DFT results

[rev-vdW-DF2] one Ni atom filling a single Sc vacancy 4.9 Å beneath the Al/Sc-terminated (111) facet of Al3Sc: perpendicular height of nickel measured from the outermost atoms of the clean surface = -4.44 Å, distance of Ni from the ideal lattice position = 0.79 Å, shortest Ni–Al distance = 2.42 Å, Bader charge on Ni = -1.75 e, Δr_max (host atoms) = 0.21 Å